Simulation summary

The (100) surface plane of CuP₁₀ (P1̄, triclinic) (outermost layer 4 P, subsurface 3 P, from the bulk band edges) was studied in HSE06 hybrid DFT, where its E_vac − E_VBM equals 5.40 eV.
The As_P defect in Mg₂K₂AsP (P4mm, tetragonal) (in the growth that favours it most) was studied in r2SCAN+rVV10 with HSE06 band edges, where its formation energy for EF in the middle of the band gap equals -0.03 eV.
CdH₂S₂O₈ (P2₁/c, monoclinic) was studied in r2SCAN+rVV10, where its vertical distance between the top and bottom atoms of a layer equals 5.68 Å, its d_interlayer (bulk) equals 6.39 Å and its distance of closest approach between atoms of different layers equals 1.56 Å.
Within r2SCAN with HSE06 band edges, C on As's site in SrCuAs (P63/mmc) (in the growth that favours it most) (remark: further charges may be stable) is found to have a formation energy for EF in the middle of the band gap of 2.42 eV.
The V_Ti× defect in Ti₃Ge (I4̄, tetragonal) (site 8g at 0.18 0.72 0.49, Ti-rich) was studied in r2SCAN meta-GGA, where its energy of formation equals 2.59 eV.
Within HSE06 hybrid DFT, the Si_B defect in Ba₂MgB₂O₆ (R3̄m, rhombohedral) is found to have a charge-state transition level (0/+) referenced to the VBM of 3.37 eV, a donor ionization energy (0/+) of 3.24 eV, an acceptor ionization energy (-/0) of 3.40 eV and a charge-state transition level (-/0) under the CBM of 3.21 eV.
Within HSE06 hybrid DFT, the (100) surface plane of Tl₂Te₃ (dithallium tritelluride) (C2/c, monoclinic) (outermost layer Te, subsurface Tl, from the bulk band edges) is found to have an E_vac − E_VBM of 5.03 eV.
The Bi_Se defect in orthorhombic bismuth triselenide (Pnma, orthorhombic) (site 4c at 0.22 0.25 0.3, in the growth that favours it most) was studied in r2SCAN+rVV10 with HSE06 band edges (remark: further charges may be stable), where its formation energy for EF in the middle of the band gap equals 0.83 eV.